Calculated properties

[r2SCAN+rVV10] La6SnAs2Se3 (C2/m): first-neighbor distance r(La–As) = 3.03 Å, first-neighbor distance r(La–Se) = 3.07 Å, first-neighbor distance r(La–Sn) = 3.14 Å
[r2SCAN] CaPtAl₂ (Cmcm): first-neighbor distance r(Pt–Al) = 2.54 Å, first-neighbor distance r(Ca–Pt) = 2.90 Å
[r2SCAN] MgZr₆N (P1̄): first-neighbor distance r(Zr–N) = 2.20 Å, first-neighbor distance r(Mg–Zr) = 2.98 Å
[r2SCAN] Cs2Cr2O7 (P-1): first-neighbor distance r(Cr–O) = 1.60 Å, first-neighbor distance r(Cs–O) = 3.01 Å